PBE+D2 run on rhombohedral Cd2Sn2C3 [#160] (remark: doubtful: it includes the strain energy of another functional's geometry) finished: formation energy per atom = 1.04 eV per atom
AM05 run on trigonal TaWS2Se2 [#156] (remark: doubtful: it includes the strain energy of another functional's geometry) finished: formation energy per atom = -0.79 eV per atom
PET-OMat-S (machine-learned potential) run on tetragonal AgGaV2O6 [#123] (remark: without LO-TO splitting) finished: top zone-centre optical mode = 621 cm⁻¹
PET-OMat-S (machine-learned potential) run on TaVSi4 [P2] finished: mean atomic volume = 13.8 Å3/atom
DFT-r2SCAN run on MnP-type PdSi [#62] finished: near-Fermi-level density of states (DOS, window half-width ≈ 0.2 eV) = 0.258 states/eV per atom
DFT-PBE run on InTe, sheet, on the lattice of InSe finished: electron affinity = 3.44 eV
PET-OMat-S+D3(BJ) (machine-learned potential) run on orthorhombic AlAgSTe [#25] (remark: without LO-TO splitting) finished: top zone-centre optical mode = 333 cm⁻¹
DFT (LDA) run on InGa5Te6 [Cm] (remark: doubtful: it includes the strain energy of another functional's geometry) finished: formation energy per atom = -0.29 eV per atom